First-principles data

WMoSO$_3$, sheet by PBEsol+U => energy of mixing from WMoO4 and WMoS4 as such sheets 37.55 meV/atom
hexagonal GaS, sheet, 2 layers by rev-vdW-DF2 => electron affinity 4.11 eV
BaRh2AsP (I4mm), (100) surface, 4.0 Å film by PW91 (remark: doubtful: it includes the strain energy of another functional's geometry) => surface energy 1.02 J/m²
body-centered cubic Au, substitutional Cu (Cu$_{\mathrm{Au}}$), 1 in 32 by r²SCAN (remark: doubtful: it includes the strain energy of another functional's geometry) => substitution energy 0.01 eV